{"formula": "half-Heusler ErPtSb", "case": "(110) surface, 4.6 Å thick", "xc": "DFT (r2SCAN)", "surface energy [J/m²]": 1.16}
{"formula": "copper peroxide (CuO2)", "sg": "No. 166", "case": "2D form, 4 monolayers", "xc": "r²SCAN+D3(BJ)", "mean distance to the nearest neighbour [Å]": 1.916, "height between the outermost atoms [Å]": 13.87, "mean spacing of the layers [Å]": 4.003}
{"formula": "Ca2Nb2O7", "sg": "Fd-3m", "case": "Fe substituting for Nb, 1 in 8", "xc": "PBE0", "calculated gap between filled and empty levels [eV]": 1.405, "net spin moment of the cell [μB]": 3, "largest spin moment on one atom [μB]": 2.744}
{"formula": "MgSc2RuC", "sg": "P4/mmm", "case": "neutral Sc vacancy, 30-atom cell", "xc": "HISS", "density of states within about 0.4 eV of the Fermi level [states/eV per atom]": 0.294}